Task: estimate the rev-vdW-DF2 result for Sn substituting for As in BaCu4As2 (space group R-3m) (1 in 8) (remark: doubtful: it includes the strain energy of another functional's geometry).
Answer: substitutional energy 0.89 eV

Q: What does rev-vdW-DF2 give for Cu at the Co position in Zr5CoPb3 (space group P63/mcm, #193) (1-in-4 replacement) (remark: doubtful: it includes the strain energy of another functional's geometry)?
A: The substitutional energy is 0.20 eV.

Q: What does SevenNet-0 (machine-learned potential) give for Si substituting for O (next to 4 Ca) in Ca2Ta2O7 (space group Fd-3m) (1 in 28)?
A: The substitutional energy is 9.25 eV.

Q: What does r²SCAN give for Sn at the Tl position in Hf2TlC (space group P63/mmc, #194) (1-in-8 replacement)?
A: The substitutional energy is -0.59 eV.